First-principles data

Within r2SCAN+rVV10, Ti3Te4 [C2/m] is found to have a resistivity times mean free path along worst axis of 124 ×10⁻¹⁶ Ω m² and a spin polarisation of current of 2 %.